Computed values

| Compound | System | Theory | Remark | Result |
|---|---|---|---|---|
| amorphous In-Ga-O with In:Ga = 1:1 | In atom (bonded to 4 O and 1 H; to 5 O without the defect; 2.12 Å from the defect) at an O vacancy holding one H (charge +1; as H on metal; the missing O was bonded to 1 In and 2 Ga; nearest metals Ga at 1.9 Å, In at 2.2 Å, Ga at 2.4 Å, Ga at 2.9 Å and Ga at 3.5 Å) | LAK on r2SCAN geometries | such values missed their lab check, which had only other elements; a learned potential made the glass | quadrupole coupling C_Q of ¹¹⁵In 141 MHz |
| amorphous In-Zn oxide (In:Zn = 5:1) | In atom (bonded to 6 O; 3.15 Å from the defect) at an O vacancy holding two H (charge +2; as one H on metal and a hydroxyl; the missing O was bonded to 3 In; nearest metals In at 1.9 Å, In at 2.2 Å, In at 2.7 Å, In at 3.1 Å and In at 3.3 Å) | LAK on r2SCAN geometries | such values missed their lab check, which had only other elements; a learned potential made the glass | quadrupole coupling C_Q of ¹¹⁵In 90 MHz |
| amorphous In-Zn-O with In:Zn = 2:1 | In atom (bonded to 6 O at 2.06 to 2.53 Å), sample 7, generated by quenching, no defect introduced | r2SCAN with semicore states | such values missed their lab check, which had only other elements; a learned potential made the glass | quadrupole coupling C_Q of ¹¹⁵In -289 MHz |
| In2O3 (amorphous) | In atom (bonded to 6 O at 2.03 to 2.41 Å), sample 6, generated by quenching, no defect introduced | r2SCAN with semicore states | such values missed their lab check, which had only other elements; a learned potential made the glass | quadrupole coupling C_Q of ¹¹⁵In 302 MHz |
| amorphous In-Ga-Zn oxide (In:Ga:Zn = 1:3:2) | In atom (bonded to 5 O; 3.31 Å from the defect) at an O vacancy holding one H (charge -1; as H on metal; the missing O was bonded to 2 Ga and 1 Zn; nearest metals Ga at 1.6 Å, Zn at 1.7 Å, Ga at 1.9 Å, Ga at 2.9 Å and Zn at 3.4 Å) | LAK on r2SCAN geometries | such values missed their lab check, which had only other elements; a learned potential made the glass; it may ionize in a larger cell; metals trap two of the electrons, and in HSE06 such forms are almost never as stable as charge +1 | quadrupole coupling C_Q of ¹¹⁵In -304 MHz |
| amorphous In-Ga-O with In:Ga = 3:1 | In atom (bonded to 6 O at 2.09 to 2.23 Å), sample 5, generated by quenching, no defect introduced | r2SCAN with semicore states | such values missed their lab check, which had only other elements; a learned potential made the glass | quadrupole coupling C_Q of ¹¹⁵In 174 MHz |
| amorphous In-Ga-Zn oxide (In:Ga:Zn = 2:3:1) | In atom (bonded to 6 O at 2.13 to 2.42 Å), defect-free, quenched sample 5 | LAK on r2SCAN geometries | such values missed their lab check, which had only other elements; a learned potential made the glass | quadrupole coupling C_Q of ¹¹⁵In -100 MHz |
| amorphous In-Ga oxide (In:Ga = 2:1) | In atom (bonded to 5 O; 2.92 Å from the defect) at an O vacancy holding one H (charge +1; as H on metal; the missing O was bonded to 1 In and 2 Ga; nearest metals Ga at 1.9 Å, Ga at 2.5 Å, In at 2.6 Å, In at 2.9 Å and Ga at 3.6 Å) | HSE06 on r2SCAN geometries | such values missed their lab check, which had only other elements; a learned potential made the glass; the sign means little, as η is near 1 | quadrupole coupling C_Q of ¹¹⁵In 247 MHz |
| amorphous In-Zn-O with In:Zn = 1:2 | In atom (bonded to 5 O; 2.98 Å from the defect) at interstitial H (charge +1; as a hydroxyl; nearest metals Zn at 2.5 Å, In at 2.6 Å, Zn at 2.6 Å, Zn at 2.6 Å and In at 3.0 Å) | LAK on r2SCAN geometries | such values missed their lab check, which had only other elements; a learned potential made the glass; includes a lasting rearrangement of the glass | quadrupole coupling C_Q of ¹¹⁵In 158 MHz |
| amorphous In-Ga-Zn-O (In:Ga:Zn = 3:1:1) | In atom (with a share of the trapped electrons; neighbours O at 2.07, 2.27, 2.30 and 2.46 Å; nearest metal Zn at 2.55 Å; 1.92 Å from the defect) at an O vacancy holding one H (charge -1; as H on metal; the missing O was bonded to 2 In and 2 Zn; nearest metals Zn at 1.7 Å, In at 1.9 Å, Zn at 2.2 Å, In at 2.4 Å and Zn at 3.3 Å) | r2SCAN | such values missed their lab check, which had only other elements; a learned potential made the glass; it may ionize in a larger cell; metals trap two of the electrons, and in HSE06 such forms are almost never as stable as charge +1 | quadrupole coupling C_Q of ¹¹⁵In -458 MHz; field-gradient asymmetry η 0.45 |
| amorphous In-Ga oxide (In:Ga = 1:2) | In atom (bonded to 6 O; to 5 O without the defect; 3.65 Å from the defect) at an O vacancy holding one H (charge +1; as H on metal; the missing O was bonded to 1 In and 2 Ga; nearest metals Ga at 1.7 Å, In at 2.2 Å, Ga at 2.4 Å, In at 3.2 Å and Ga at 3.6 Å) | HSE06 on r2SCAN geometries | such values missed their lab check, which had only other elements; a learned potential made the glass | quadrupole coupling C_Q of ¹¹⁵In 249 MHz |
| amorphous In-Ga-Zn-O (In:Ga:Zn = 4:1:1) | In atom (neighbours O at 2.07, 2.11, 2.18 and 2.21 Å; H at 1.98 Å; nearest metal In at 3.26 Å; 1.98 Å from the defect) at an O vacancy holding one H (charge -1; as H on metal; the missing O was bonded to 4 In; nearest metals In at 1.8 Å, In at 2.1 Å, In at 2.5 Å, In at 2.5 Å and Ga at 3.4 Å) | LAK on r2SCAN geometries | such values missed their lab check, which had only other elements; a learned potential made the glass; it may ionize in a larger cell; metals trap two of the electrons, and in HSE06 such forms are almost never as stable as charge +1 | quadrupole coupling C_Q of ¹¹⁵In -264 MHz; field-gradient asymmetry η 0.75 |
| melt-quenched amorphous InGaZnO4 (quench rate 270 K/ps) | In atom (bonded to 6 O; 3.83 Å from the defect) at an O vacancy with one H 4.0 Å away (charge -1; as H on metal; the missing O was bonded to 2 In and 1 Ga; the metals nearest to the vacant site are Zn at 1.7 Å, In at 2.0 Å, In at 2.5 Å, Zn at 3.0 Å and Ga at 3.5 Å) | HSE06 on r2SCAN geometries | such values missed their lab check, which had only other elements; a learned potential made the glass; it may ionize in a larger cell; metals trap two of the electrons, and in HSE06 such forms are almost never as stable as charge +1 | quadrupole coupling C_Q of ¹¹⁵In 270 MHz |
| amorphous In-Ga-Zn oxide (In:Ga:Zn = 2:1:1) | In atom (bonded to 4 O and 1 H; to 5 O without the defect; 1.86 Å from the defect) at an O vacancy holding two H (charge 0; as two H on metals; the missing O was bonded to 1 In, 2 Ga and 1 Zn; nearest metals Ga at 1.7 Å, Zn at 1.8 Å, In at 2.2 Å, Ga at 3.1 Å and In at 3.7 Å) | r2SCAN | such values missed their lab check, which had only other elements; a learned potential made the glass | quadrupole coupling C_Q of ¹¹⁵In 220 MHz; field-gradient asymmetry η 0.28 |
| amorphous In-Ga-Zn-O (In:Ga:Zn = 2:1:3) | In atom (bonded to 6 O; 3.51 Å from the defect) at an O vacancy (charge 0; the missing O was bonded to 2 In and 2 Zn; nearest metals Zn at 1.4 Å, In at 1.8 Å, Zn at 1.9 Å, In at 2.5 Å and In at 3.5 Å) | LAK on r2SCAN geometries | such values missed their lab check, which had only other elements; a learned potential made the glass; the sign means little, as η is near 1 | quadrupole coupling C_Q of ¹¹⁵In -79 MHz |
| amorphous In-Ga-Zn oxide (In:Ga:Zn = 1:4:1) | In atom (bonded to 6 O at 2.10 to 2.50 Å), defect-free, quenched sample 8 | LAK on r2SCAN geometries | such values missed their lab check, which had only other elements; a learned potential made the glass | quadrupole coupling C_Q of ¹¹⁵In -186 MHz |
| amorphous In-Ga-Zn-O (In:Ga:Zn = 10:1:1) | In atom (neighbours O at 2.09, 2.17, 2.19, 2.21, 2.25 and 2.30 Å; nearest metal In at 3.12 Å; 2.39 Å from the defect) at interstitial H (charge +1; as a hydroxyl; nearest metals In at 2.4 Å, In at 2.6 Å, In at 2.7 Å, In at 2.8 Å and In at 3.1 Å) | LAK on r2SCAN geometries | such values missed their lab check, which had only other elements; a learned potential made the glass | quadrupole coupling C_Q of ¹¹⁵In 116 MHz; field-gradient asymmetry η 0.22 |
| amorphous In-Zn-O with In:Zn = 1:1 | In atom (bonded to 5 O; 2.47 Å from the defect) at an O vacancy holding two H (charge +2; as one H on metal and a hydroxyl; the missing O was bonded to 2 In and 2 Zn; nearest metals Zn at 1.9 Å, In at 2.1 Å, Zn at 2.6 Å, In at 3.0 Å and In at 3.6 Å) | LAK on r2SCAN geometries | such values missed their lab check, which had only other elements; a learned potential made the glass | quadrupole coupling C_Q of ¹¹⁵In -145 MHz |
| amorphous In-Ga-Zn-O (In:Ga:Zn = 2:1:2) | In atom (bonded to 6 O; to 5 O without the defect; 3.75 Å from the defect) at interstitial H (charge -1; as H on metal; nearest metals Zn at 1.7 Å, Zn at 1.7 Å, In at 3.2 Å, In at 3.2 Å and Zn at 3.5 Å) | LAK on r2SCAN geometries | such values missed their lab check, which had only other elements; a learned potential made the glass; usually not the lowest form at this charge | quadrupole coupling C_Q of ¹¹⁵In -238 MHz |
| amorphous In-Ga-O with In:Ga = 1:5 | In atom (bonded to 5 O at 2.10 to 2.20 Å), sample 4, generated by quenching, no defect introduced | LAK on r2SCAN geometries | such values missed their lab check, which had only other elements; a learned potential made the glass; the sign means little, as η is near 1 | quadrupole coupling C_Q of ¹¹⁵In 148 MHz |